| Formula | Symmetry | System | Functional | Electron-phonon coupling λ in r2SCAN, with any correction for spin-orbit coupling |
|---|---|---|---|---|
| LaIn3 | Pm-3m | spin-orbit: if heavy | linear response in r²SCAN | 0.58 |